First-principles data

GGA-PBE run on Ga2AlSb3 (space group P3m1) finished: a = 4.400 Å, cell length c = 21.52 Å, D_calc = 4.896 g/cc, mean NN distance = 2.690 Å
BLYP run on ScInN2 (space group Cm), -1.5% uniaxial strain along [010] finished: computed smallest valence-to-conduction band gap at the same k-point = 1.338 eV
GGA-PBE run on V2CuGe4 (space group Cmcm) finished: volume per atom = 14.8 Å^3/atom
GGA-PBEsol run on Co2FeAl (space group Cmmm) finished: a = 5.737 Å, cell length b = 11.15 Å, cell length c = 2.785 Å, D_calc = 7.483 g/cc, mean NN distance = 2.437 Å
r²SCAN run on In2AlAs2Sb (space group Imm2), +2.4% strain along the [001] axis, no transverse cell relaxation finished: mean NN distance = 2.627 Å, minimum distance from Al to its nearest neighbors = 2.541 Å, longest Al–X distance (X = first-shell neighbor) = 2.676 Å
HSEsol run on CdHgCl2Br2 (space group Pm) finished: computed band gap = 2.88 eV
MACE-MPA-0 (machine-learned potential) run on Co3PdFe2 (space group P3m1) finished: enthalpy of formation = 0.11 eV/atom
GGA-PBE run on Bi3V3N8 (space group Pm), uniaxial [100] strain of -0.8% finished: a = 7.786 Å, cell length b = 3.392 Å, cell length c = 9.402 Å, D_calc = 6.336 g/cc, mean NN distance = 1.941 Å, minimum distance from Bi to its nearest neighbors = 2.215 Å
GGA-PBE run on rutile-type FeF2, uniaxial [001] strain of -0.5% finished: a = 4.735 Å, cell length c = 3.332 Å, D_calc = 4.172 g/cc, mean NN distance = 1.998 Å, minimum distance from Fe to its nearest neighbors = 1.998 Å, longest Fe–X distance (X = first-shell neighbor) = 2.144 Å; vs lab value: unstrained FeF2 (rutile type, P42/mnm): a = 4.67, c = 3.3 Å; unstrained FeF2 (rutile, P42/mnm): density 4.28 g/cm³
GGA-PBE run on Ru2Si (space group Pnma) finished: average DOS within approximately ±0.4 eV of the Fermi level = 0.765 states/eV per atom
GGA-PBE run on NbMoN2 (space group P-3m1), uniaxial [0001] strain of -2% (remark: doubtful) finished: E_strain = 9.362 meV per atom
GFN1-xTB (tight binding) run on NbW2MoS8 (space group P-6m2) (remark: doubtful: it relaxed to a cell whose proportions differ from the given one's by over 8%; without LO-TO splitting) finished: highest Γ-point phonon frequency = 441 cm⁻¹
SevenNet-l3i5 (machine-learned potential) run on Hf2CoNi3Si4 (space group C222), -2.25% (100) biaxial strain finished: E_strain = 11.87 meV per atom, average of the two in-plane principal stresses (tension taken as positive) = -6.166 GPa
GGA-PBE run on ordered Sc0.25In0.75N (space group P3m1) finished: volume per atom = 16.0 Å^3/atom
PW91 run on ordered W0.5Mo0.5Zn6 (space group R-3m), -1.5% (0001) biaxial strain finished: net magnetization = 0.03 μB per atom
GGA-PBEsol run on CuAu-ordered In0.5Ga0.5Sb finished: enthalpy of formation = -0.08 eV/atom